{"compound": "AgAuGa2Te4", "space_group": "I-4", "system": "electrons", "method": "HSE06 + SOC", "(PF/τ)_max (300 K) [×10¹⁰ W/(m K² s)]": 0.91, "(PF/τ)_max (600 K) [×10¹⁰ W/(m K² s)]": 3.4, "(PF/τ)_max (900 K) [×10¹⁰ W/(m K² s)]": 10}
{"compound": "CaAl2Si2-type BaMg₂As₂", "space_group": "P-3m1, No. 164", "system": "mobile holes (h⁺)", "method": "r2SCAN + SOC", "maximum power factor divided by relaxation time at 300 K with a Seebeck coefficient magnitude of at least 100 μV/K [×10¹⁰ W/(m K² s)]": 7.9}
{"compound": "monoclinic Pt1 Se4", "space_group": "P2₁/c, No. 14", "system": "mobile holes (h⁺)", "method": "HSE06 + SOC", "(PF/τ)_max (300 K) [×10¹⁰ W/(m K² s)]": 4.1, "(PF/τ)_max (600 K) [×10¹⁰ W/(m K² s)]": 12, "(PF/τ)_max (900 K) [×10¹⁰ W/(m K² s)]": 21}
{"compound": "rhombohedral Cd1 K2 O6 Se2", "space_group": "R-3m, No. 166", "system": "electrons in the conduction band", "method": "HSE06 + SOC", "(PF/τ)_max (300 K) [×10¹⁰ W/(m K² s)]": 14, "(PF/τ)_max (600 K) [×10¹⁰ W/(m K² s)]": 24, "(PF/τ)_max (900 K) [×10¹⁰ W/(m K² s)]": 29}
{"compound": "NASICON sodium dizirconium tris(phosphate)", "system": "mobile holes (h⁺)", "method": "r2SCAN + SOC", "(PF/τ)_max (300 K) [×10¹⁰ W/(m K² s)]": 7.2, "(PF/τ)_max (600 K) [×10¹⁰ W/(m K² s)]": 13, "(PF/τ)_max (900 K) [×10¹⁰ W/(m K² s)]": 13}
{"compound": "monoclinic zinc diazide", "space_group": "P2₁/c, No. 14", "system": "mobile holes (h⁺)", "method": "HSE06 + SOC", "(PF/τ)_max (300 K) [×10¹⁰ W/(m K² s)]": 7.7, "(PF/τ)_max (600 K) [×10¹⁰ W/(m K² s)]": 12, "(PF/τ)_max (900 K) [×10¹⁰ W/(m K² s)]": 16}
{"compound": "arsenopyrite-type FeAsSe", "system": "electrons in the conduction band", "method": "r2SCAN + SOC", "remark": "The undoped crystal's own electrons and holes change the coefficient by 10 μV/K or more up to 10¹⁹ per cm³ at 600 K and up to 10²⁰ at 900 K, and the second set's often at heavier doping and lower temperature too. Those values hang on the gap, and on giving electrons and holes the same relaxation time. r2SCAN usually makes a gap too narrow", "(PF/τ)_max (300 K) [×10¹⁰ W/(m K² s)]": 11, "(PF/τ)_max (600 K) [×10¹⁰ W/(m K² s)]": 31, "(PF/τ)_max (900 K) [×10¹⁰ W/(m K² s)]": 44}
{"compound": "orthorhombic Ge1 Ru1 Ti1", "space_group": "Ima2, No. 46", "system": "mobile holes (h⁺)", "method": "r2SCAN + SOC", "remark": "The undoped crystal's own electrons and holes change the coefficient by 10 μV/K or more up to 10²¹ per cm³ at 300 K, up to 10²¹ at 600 K and up to 10²¹ at 900 K, and the second set's often at heavier doping and lower temperature too. Those values, of which some even have their sign reversed, hang on the overlap, and on giving electrons and holes the same relaxation time. HSE06 gives these bands no gap", "(PF/τ)_max (300 K) [×10¹⁰ W/(m K² s)]": 0.017}
{"compound": "monoclinic Ag1 Al1 P2 S6", "space_group": "C2, No. 5", "system": "mobile holes (h⁺)", "method": "HSE06 + SOC", "(PF/τ)_max (300 K) [×10¹⁰ W/(m K² s)]": 14, "(PF/τ)_max (600 K) [×10¹⁰ W/(m K² s)]": 25, "(PF/τ)_max (900 K) [×10¹⁰ W/(m K² s)]": 30}
{"compound": "monoclinic Ag2 Cd1 Ge1 Se1 Te3", "space_group": "Cm, No. 8", "system": "electrons in the conduction band", "method": "r2SCAN + SOC", "remark": "The undoped crystal's own electrons and holes change the coefficient by 10 μV/K or more up to 10¹⁹ per cm³ at 600 K and up to 10¹⁹ at 900 K, and the second set's often at heavier doping and lower temperature too. Those values hang on the gap, and on giving electrons and holes the same relaxation time. r2SCAN usually makes a gap too narrow. HSE06 gives these bands a gap of 0.50 eV", "maximum power factor divided by relaxation time at 300 K with a Seebeck coefficient magnitude of at least 100 μV/K [×10¹⁰ W/(m K² s)]": 2.0, "maximum power factor divided by relaxation time at 600 K with a Seebeck coefficient magnitude of at least 100 μV/K [×10¹⁰ W/(m K² s)]": 11}
{"compound": "tetragonal As4 Be1 Sn2 Zn1", "space_group": "I-42m, No. 121", "system": "mobile holes (h⁺)", "method": "HSE06 + SOC", "maximum power factor divided by relaxation time at 300 K with a Seebeck coefficient magnitude of at least 100 μV/K [×10¹⁰ W/(m K² s)]": 4.5, "maximum power factor divided by relaxation time at 600 K with a Seebeck coefficient magnitude of at least 100 μV/K [×10¹⁰ W/(m K² s)]": 25}
{"compound": "triclinic Cs1 H4 Li1 N2 O6 S2", "space_group": "P-1, No. 2", "system": "electrons in the conduction band", "method": "r2SCAN + SOC", "(PF/τ)_max (300 K) [×10¹⁰ W/(m K² s)]": 3.0, "(PF/τ)_max (600 K) [×10¹⁰ W/(m K² s)]": 8.4, "(PF/τ)_max (900 K) [×10¹⁰ W/(m K² s)]": 15}
{"compound": "rhombohedral Na1 Sm1 Te2", "space_group": "R-3m, No. 166", "system": "mobile holes (h⁺)", "method": "HSE06 hybrid DFT", "maximum power factor divided by relaxation time at 300 K with a Seebeck coefficient magnitude of at least 100 μV/K [×10¹⁰ W/(m K² s)]": 12}
{"compound": "hexagonal F14 Mg3 Sr4", "space_group": "P-62m, No. 189", "system": "electrons in the conduction band", "method": "HSE06 + SOC", "(PF/τ)_max (300 K) [×10¹⁰ W/(m K² s)]": 3.1, "(PF/τ)_max (600 K) [×10¹⁰ W/(m K² s)]": 8.5, "(PF/τ)_max (900 K) [×10¹⁰ W/(m K² s)]": 15}
{"compound": "tetragonal silver lanthanum double molybdate", "space_group": "I-4, No. 82", "system": "mobile holes (h⁺)", "method": "r2SCAN + SOC", "remark": "The holes are so heavy that they may hop rather than move in bands, which the calculation assumes", "(PF/τ)_max (300 K) [×10¹⁰ W/(m K² s)]": 5.8, "(PF/τ)_max (600 K) [×10¹⁰ W/(m K² s)]": 8.0, "(PF/τ)_max (900 K) [×10¹⁰ W/(m K² s)]": 8.4}
{"compound": "WC-type niobium(III) nitride", "space_group": "P-6m2, No. 187", "system": "mobile holes (h⁺)", "method": "HSE06 + SOC", "maximum power factor divided by relaxation time at 900 K with a Seebeck coefficient magnitude of at least 100 μV/K [×10¹⁰ W/(m K² s)]": 57}
{"compound": "hexagonal Ag1 Al2 Cu1 O4", "space_group": "P-6m2, No. 187", "system": "mobile holes (h⁺)", "method": "HSE06 + SOC", "(PF/τ)_max (300 K) [×10¹⁰ W/(m K² s)]": 28, "(PF/τ)_max (600 K) [×10¹⁰ W/(m K² s)]": 54, "(PF/τ)_max (900 K) [×10¹⁰ W/(m K² s)]": 68}
{"compound": "paraelectric antimony sulphoiodide", "system": "electrons in the conduction band", "method": "HSE06 + SOC", "(PF/τ)_max (300 K) [×10¹⁰ W/(m K² s)]": 12, "(PF/τ)_max (600 K) [×10¹⁰ W/(m K² s)]": 23, "(PF/τ)_max (900 K) [×10¹⁰ W/(m K² s)]": 32}
{"compound": "CdAl4As4S", "space_group": "R3m", "system": "holes", "method": "HSE06 + SOC", "maximum power factor divided by relaxation time at 300 K with a Seebeck coefficient magnitude of at least 100 μV/K [×10¹⁰ W/(m K² s)]": 2.5, "maximum power factor divided by relaxation time at 600 K with a Seebeck coefficient magnitude of at least 100 μV/K [×10¹⁰ W/(m K² s)]": 12}
{"compound": "orthorhombic Al2 N4 Sr3", "space_group": "Pnna, No. 52", "system": "mobile holes (h⁺)", "method": "r2SCAN + SOC", "(PF/τ)_max (300 K) [×10¹⁰ W/(m K² s)]": 11, "(PF/τ)_max (600 K) [×10¹⁰ W/(m K² s)]": 14, "(PF/τ)_max (900 K) [×10¹⁰ W/(m K² s)]": 13}
{"compound": "tetragonal Ag2 Ge1 Mg1 Te4", "space_group": "I-42m, No. 121", "system": "mobile holes (h⁺)", "method": "r2SCAN + SOC", "remark": "The undoped crystal's own electrons and holes change the coefficient by 10 μV/K or more up to 10¹⁸ per cm³ at 300 K, up to 10¹⁹ at 600 K and up to 10²⁰ at 900 K, and the second set's often at heavier doping and lower temperature too. Those values, of which some even have their sign reversed, hang on the gap, and on giving electrons and holes the same relaxation time. r2SCAN usually makes a gap too narrow. HSE06 gives these bands a gap of 0.60 eV", "(PF/τ)_max (300 K) [×10¹⁰ W/(m K² s)]": 6.3, "(PF/τ)_max (600 K) [×10¹⁰ W/(m K² s)]": 23, "(PF/τ)_max (900 K) [×10¹⁰ W/(m K² s)]": 43}
{"compound": "monoclinic Ge1 O1 Se1", "space_group": "P2₁/c, No. 14", "system": "mobile holes (h⁺)", "method": "HSE06 + SOC", "(PF/τ)_max (300 K) [×10¹⁰ W/(m K² s)]": 6.6, "(PF/τ)_max (600 K) [×10¹⁰ W/(m K² s)]": 11, "(PF/τ)_max (900 K) [×10¹⁰ W/(m K² s)]": 14}
{"compound": "tetragonal Be1 N4 Si2 Zn1", "space_group": "I-4, No. 82", "system": "electrons in the conduction band", "method": "r2SCAN + SOC", "(PF/τ)_max (300 K) [×10¹⁰ W/(m K² s)]": 4.0, "(PF/τ)_max (600 K) [×10¹⁰ W/(m K² s)]": 15, "(PF/τ)_max (900 K) [×10¹⁰ W/(m K² s)]": 31}
{"compound": "monoclinic Ir1 S4 Sb1", "space_group": "C2/m, No. 12", "system": "electrons in the conduction band", "method": "r2SCAN + SOC", "remark": "The undoped crystal's own electrons and holes change the coefficient by 10 μV/K or more up to 10¹⁸ per cm³ at 900 K, and the second set's often at heavier doping and lower temperature too. Those values hang on the gap, and on giving electrons and holes the same relaxation time. r2SCAN usually makes a gap too narrow. HSE06 gives these bands a gap of 1.78 eV", "maximum power factor divided by relaxation time at 300 K with a Seebeck coefficient magnitude of at least 100 μV/K [×10¹⁰ W/(m K² s)]": 14}